Within HSE, a neutral Ti vacancy (site 3 of 3) in Ti5C3P2 (R-3m) (40-atom cell, from the pure elements) (remark: doubtful: it includes the strain energy of another functional's geometry) is found to have a ΔE_f of 6.6 eV. Bi substituting for Te (site 1 of 2) in Pt4S3Se3Te2 (P1) (1 in 4) was studied in r2SCAN+D3(BJ)+SOC, where its average DOS within approximately ±0.4 eV of the Fermi level equals 0.304 states/eV per atom. Within GGA-PBEsol, Cr₅B₂P (Fmmm) is found to have an average DOS within approximately ±0.4 eV of the Fermi level of 1.006 states/eV per atom. Within HSE, La₃RhO₇ (Cmcm) is found to have an enthalpy of formation of -2.6 eV/atom. Within DFT-LDA, the (100) Au₃Cu surface (I4/mmm) (slab thickness = 9.9 Å) (remark: doubtful: it includes the strain energy of another functional's geometry) is found to have a specific surface energy of 1.8 J/m2. Oxygen-site carbon (C_O) (next to 3 Al) in calcium titanate-type magnesium aluminum oxide (doped with 6.25% carbon) was studied in GGA-PBEsol (remark: doubtful: two programs disagree under PBEsol), where its max. atomic spin moment m_s equals 0.989 μ_B. Within GGA-PBEsol, Ba₂CaRuFe₂O₉ (P3̄m1) is found to have an elastic stiffness constant C13 of 97.64 GPa, an elastic stiffness constant C33 of 293.3 GPa, an elastic stiffness constant C44 of 65.61 GPa, a highest phonon frequency at q = 0 for the cell used in the calculation of 603.0 cm⁻¹, a max. atomic spin moment m_s of 2.888 μ_B and a ν (Hill average) of 0.289. the (100) AuAg₂SiSe₄ surface (I4̄2m) (slab thickness = 11.5 Å) was studied in r²SCAN, where its mean NN distance equals 2.380 Å, its slab thickness d between the centres of the outermost atoms equals 11.69 Å and its shortest interatomic contact equals 2.220 Å. Within PBEsol+DMFT, the (101̄0) AgMnSe₂ surface (P3̄m1) (slab thickness = 9.8 Å) is found to have a long-time d-shell moment in the paramagnet (maximum over sites) of 4.250 μ_B and a largest instantaneous d-shell magnetic moment of 4.324 μ_B. Within r²SCAN, the (112̄0) La₂Rh surface (R3̄m) (slab thickness = 6.4 Å) is found to have a work function Φ of 2.8 eV. Within v2-sregTM, Fe₂Co₃Ir₇ (Cmmm) is found to have a total magnetic moment per atom of 0.8 μB/atom. Within GGA-PBEsol, a thin film exposing the (001) face of YbPdZn (approximately 8 Å thick, with Ce on the outermost Yb sites) is found to have a mean NN distance of 2.676 Å, a thickness excluding van der Waals radii of 6.706 Å and a substituent–host nearest-neighbor distance in the film of 2.789 Å.